monoclinic Ca5MgTe4S2 [C2/m, monoclinic] / DFT (PBEsol) (remark: doubtful: the cell and its end members may not have kept one structure) / mixing enthalpy with respect to C2/m Ca5MgS6 and C2/m Ca5MgTe6 49.15 meV/atom